First-principles data

Calculations on the Pnma GeSe(100)/P63mc AlN(10-10) heterojunction with r2SCAN+rVV10 with HSE06 band edges yield a VBO (GeSe relative to AlN) of 1.53 eV and a CBO (GeSe relative to AlN) of -2.79 eV. Calculations on the Fm-3m TbAs(100)/Fm-3m SnF3(100) interface with r2SCAN+rVV10 yield a minimum atom–atom distance between film and substrate of 2.21 Å and an interface dipole potential step ΔV of -1.59 eV. Calculations on the a-HfO2/CoRu interface with r2SCAN meta-GGA (remark: a learned potential made the glass) yield a vacuum work function of the electrode cleaved from the insulator of 4.47 eV and an unrelaxed work of separation of 1.97 J m⁻². Calculations on the Fd-3m LaRu2(110)/Fd-3m La2Zr2O7(110) interface with r2SCAN+rVV10 yield a minimum atom–atom distance between film and substrate of 2.07 Å and an interface dipole potential step ΔV of 1.08 eV. With r2SCAN meta-GGA, we obtain for Zr4Co2In5 [P2/m, no. 10] a magnetization M of 0.00 μ_B/atom. Calculations on the Pnma Ni2Si(100)/Pnma SrH2(100) interface with r2SCAN+rVV10 yield a minimum atom–atom distance between film and substrate of 1.51 Å and an interface dipole potential step ΔV of 0.902 eV. Calculations on the Cmcm TiSi2(010)/Imm2 Cu2SnTe3(010) interface with r2SCAN+rVV10 yield a work of separation W_sep of 1.45 J m⁻², a minimum atom–atom distance between film and substrate of 2.29 Å and a junction contact potential of -0.943 eV. With r2SCAN+rVV10 with HSE06 band edges, we obtain for I4/mmm MoSi2(001) deposited on C2/m In2Si2O7(010) (remark: this method failed a lab check: a barrier's change between two metals on one substrate) an n-type Schottky barrier of 0.422 eV and a p-type Schottky barrier of 4.36 eV.